formula	symmetry	system	theory	unit-cell parameter a [Å]	c [Å]	⟨d$_{NN}$⟩ (dopant site, 12-fold coordination) [Å]	change in cell volume per atom [%]
Ru3Rh2Co5	P3m1	Fe substituting for Ru (site 3 of 3), 16.7% Fe	DFT-r2SCAN	2.620	20.67	2.605	-0.454